1. Ag2ZnSiS4 (space group I-42m): Boltzmann equation in r2SCAN share of the lattice thermal conductivity that is tunnelling between modes in r2SCAN at 300 K 16.87 %, ratio of the best direction's lattice thermal conductivity to the worst's at 300 K by the Boltzmann equation in r2SCAN 1.51, lattice thermal conductivity in its worst direction at 300 K by the Boltzmann equation in r2SCAN 0.73 W/(m K), mean width of the phonons, as a share of their frequency, in r2SCAN at 300 K 5.2 %, mean lattice thermal conductivity at 300 K by the Boltzmann equation in r2SCAN 0.97 W/(m K)
2. BiMnS2Cl (space group Pnma, No. 62): Boltzmann equation in r2SCAN share of the lattice thermal conductivity that is tunnelling between modes at 300 K by the Boltzmann equation in r2SCAN 15.94 %, mean width of the phonons, as a share of their frequency, in r2SCAN at 300 K 4.7 %
3. MgZnS2 (space group P-4m2): DD-RSH-CAM with spin-orbit coupling calculated band gap 4.71 eV
4. Ni3In7 (space group Im-3m, No. 229), (332) surface, nonmagnetic calculation: r²SCAN surface energy 0.98 J/m²
5. RaMnS2 (space group Cmcm, No. 63): time-dependent r2SCAN main peak of electron energy loss by TDDFT 22.3 eV
6. YCuTe2 (space group P3m1, No. 156): r²SCAN bulk modulus 54 GPa
7. YBi3S6 (space group R-3, No. 148): r2SCAN+rVV10 volume 27.4 Å³ per atom
8. Mo3Al2Si4 (space group C2, No. 5): G0W0 from r2SCAN lifetime of electrons at 2 eV by G0W0 9.6 fs, inelastic mean free path of electrons at 2 eV by G0W0 2.4 nm, inelastic mean free path of electrons at 5 eV by G0W0 1.2 nm, lifetime of holes at 2 eV by G0W0 6.3 fs, inelastic mean free path of holes at 2 eV by G0W0 1.2 nm
9. Mg3Ga3Al (space group Imm2, No. 44): r²SCAN volume 18.6 Å³ per atom
10. Y3Pd2 (space group R-3, No. 148): r2SCAN+rVV10 bulk modulus 73 GPa
11. ZnGa2GeN4 (space group I-42m, No. 121): a thermal average over PBEsol's bands (fitted to HSE06's) electrons' conductivity mass on HSE06's bands 0.208 mₑ
12. sulvanite-type Cu3NbS4 (space group P-43m), bands: hse06, direction: fastest, kelvin: 300, field: 100, length: 50, deformation: 1.93: ensemble Monte Carlo (on r2SCAN's valleys corrected by HSE06, with an input set by hand) (remark: with an input chosen by hand) maximum drift velocity of electrons 0.33 10⁷ cm/s, field at which electrons reach 90% of their maximum velocity 260 kV/cm, fall of the electrons' velocity between the field of its maximum and twice that field 5 %, drift velocity of electrons at 100 kV/cm 0.21 10⁷ cm/s, mean energy of electrons at 100 kV/cm 0.056 eV, mean velocity of electrons over their first 50 nm at 100 kV/cm 0.20 10⁷ cm/s
13. Sc3MgIn4 (space group I4/mmm, No. 139): GGA-PBEsol shear modulus 43 GPa, Young's modulus 108 GPa
14. La3Pd5 (space group Cmcm): r²SCAN energy of formation -0.84 eV per atom
15. AgCd2InSe4 (space group Pmn21): r2SCAN+rVV10 bulk modulus 54 GPa
16. MgO (space group Fm-3m, No. 225): HSE06 calculated band gap 6.56 eV [lab value: band gap = 8.0 eV (probably optical gap)]